Calculated properties

## BeZn3HgTe5 (P1)
DFT-LDA results
remark: doubtful: it includes the strain energy of another functional's geometry
mixing enthalpy with respect to I-4 BeZn4Te5 and I-4 BeHg4Te5: 2.495 meV atom⁻¹